First-principles data

Formula, Space group, Case, Method, Remark, Result, measured
Al4PSb3, Amm2, -, PET-OMAD-S (machine-learned potential), -, formation energy -0.18 eV per atom, -
orthorhombic silicon disulfide, -, "As_S, 1-in-24 replacement", PBE+D3(BJ), -, lattice constant a 5.295 Å; lattice constant b 9.709 Å; lattice constant c 5.536 Å; mean distance from the doped site to its 2 nearest neighbours 2.355 Å; change in volume per atom 0.185 %, -
Ni2CuAu5, P2/m, -, DFT (LDA), "doubtful: the average over energy may be far from the value at the Fermi level itself, and can even change the other way", density of states within about 0.4 eV of the Fermi level 0.667 states/eV per atom, -
GeBi₂Se₂Te₂, R3̄m, -, DFT-PBEsol, doubtful, density of states within about 0.2 eV of the Fermi level 0.146 states/eV per atom, -
Sc2O3, R-3c, "neutral O interstitial, 40-atom cell, O-rich", DFT (LDA), doubtful: it includes the strain energy of another functional's geometry, formation energy 0.70 eV, -
LiHg3, P63/mmc, "(0001) surface, 4.8 Å film", DFT-PBEsol, doubtful, density of states within about 0.2 eV of the Fermi level 0.447 states/eV per atom, -
delafossite CuInO₂, -, -, DFT (LDA), -, theoretical band gap 0.32 eV, -
Sc₃Y₂N₅, R3̄m, "neutral Vac_Y, 30-atom supercell", DFT (LDA), -, largest spin moment on one atom 0.104 μB, -
wurtzite magnesium oxide(101̄0), -, 11.4 Å thin film, DFT-r2SCAN, -, electron affinity 2.18 eV, MgO (Fm-3m): electron affinity 1 eV
strontium hafnate (SrHfO₃), Pnma, "(100) surface, 8.7 Å thin film", DFT-r2SCAN, -, ionization energy 6.04 eV, -
SnPb₄S₄Se(100), I4mm, 8.5 Å thin film, DFT-PBEsol, doubtful: it includes the strain energy of another functional's geometry, surface energy 0.33 J/m², -
AuPt₃(001), C2/c, 4.6 Å thin film, DFT-PBE, -, work function 5.61 eV, -